With r2SCAN+U, we obtain for AgCrF6 (space group P-1) an elastic constant (C44) of 20.3 GPa, an elastic constant (C55) of 36.0 GPa, an elastic constant (C66) of 18.5 GPa, an elastic constant (C14) of 12.2 GPa, an elastic constant (C15) of -12.8 GPa and an elastic constant (C16) of -0.4 GPa.